Formula, Space group, System, Theory, Remark, Result
Y12Ni6Bi, Im-3, (100) surface, RPBE, "on (100), with the saddle 1.72 eV below the gas", RPBE activation energy for N2 dissociation from the gas phase 0.00 eV
(010) orthorhombic Ru2Ir2PtB5 surface, No. 44, -, RPBE, "on the PtB side of (010), next to B, Ir and Pt", RPBE activation energy for N2 dissociation from the gas phase 2.63 eV; transition-state energy E_TS for dissociative adsorption of N2 with the RPBE functional 2.631 eV; DFT-RPBE energy of side-by-side N2 dissociation products 2.01 eV
(0001) rhombohedral MgTi3Co4 surface, No. 166, -, RPBE, "on the Co side of (0001), with the saddle 0.36 eV below the gas", RPBE activation energy for N2 dissociation from the gas phase 0.00 eV
SrCu, P63/mmc, (0001) surface, RPBE, "on (0001), next to Cu and Sr", RPBE activation energy for N2 dissociation from the gas phase 1.81 eV; DFT-RPBE energy of side-by-side N2 dissociation products 0.77 eV; transition-state energy E_TS for dissociative adsorption of N2 with the RPBE functional 1.806 eV
(010) orthorhombic LaRhH surface, No. 63, -, RPBE, "on (010), next to La and Rh", RPBE activation energy for N2 dissociation from the gas phase 1.42 eV; DFT-RPBE energy of side-by-side N2 dissociation products -0.68 eV; transition-state energy E_TS for dissociative adsorption of N2 with the RPBE functional 1.42 eV
(10-11) trigonal HfZrN surface, No. 156, -, RPBE, on the ZrN side of (10−11), RPBE activation energy for N2 dissociation from the gas phase 0.00 eV
(11-2) monoclinic Hf4CuSi4 surface, No. 12, -, RPBE, "on (11−2), next to Hf and Si", RPBE activation energy for N2 dissociation from the gas phase 0.67 eV; DFT-RPBE energy of side-by-side N2 dissociation products -2.06 eV
(130) orthorhombic Zr3InN surface, No. 63, -, RPBE, "on (130), with the saddle 0.48 eV below the gas", RPBE activation energy for N2 dissociation from the gas phase 0.00 eV
(110) B2 RuGa surface, No. 221, -, RPBE, "on (110), next to Ru", RPBE activation energy for N2 dissociation from the gas phase 2.64 eV; dissociation barrier of adsorbed N2 (RPBE) 3.19 eV; transition-state energy E_TS for dissociative adsorption of N2 with the RPBE functional 2.638 eV; DFT-RPBE energy of side-by-side N2 dissociation products 1.92 eV
Th4AlGe, I422, (110) surface, RPBE, on the second side of (110), RPBE activation energy for N2 dissociation from the gas phase 0.00 eV
(001) tetragonal Os5ZnSi4 surface, No. 123, -, RPBE, "on the Os side of (001), next to Os", RPBE activation energy for N2 dissociation from the gas phase 0.42 eV; dissociation barrier of adsorbed N2 (RPBE) 1.28 eV; transition-state energy E_TS for dissociative adsorption of N2 with the RPBE functional 0.418 eV; DFT-RPBE energy of side-by-side N2 dissociation products -0.40 eV
(100) cubic antiperovskite Ca3PbN surface, -, -, RPBE, "on the Ca2N side of (100), next to Ca and N", RPBE activation energy for N2 dissociation from the gas phase 1.96 eV; transition-state energy E_TS for dissociative adsorption of N2 with the RPBE functional 1.959 eV
(112) tetragonal TmCuGa3 surface, No. 107, -, RPBE, "on the Ga side of (112), next to Ga and Tm", RPBE activation energy for N2 dissociation from the gas phase 2.14 eV
Mo3Mn3B4, Amm2, (122) surface, RPBE, "on the MoB side of (122), next to Mn and Mo", RPBE activation energy for N2 dissociation from the gas phase 0.69 eV
(010) orthorhombic Y7In3N2 surface, No. 65, -, RPBE, "on (010), next to Y", RPBE activation energy for N2 dissociation from the gas phase 0.89 eV; DFT-RPBE energy of side-by-side N2 dissociation products -2.04 eV
(110) tetragonal manganese distannide surface, No. 140, -, RPBE, "on the first side of (110), next to Mn and Sn", RPBE activation energy for N2 dissociation from the gas phase 2.50 eV; DFT-RPBE energy of side-by-side N2 dissociation products -0.06 eV; transition-state energy E_TS for dissociative adsorption of N2 with the RPBE functional 2.501 eV